Computed values

| compound | symmetry | method | volume [Å³/atom] |
|---|---|---|---|
| CuAgIrTi | F-43m | HSE06 hybrid DFT | 14.6 |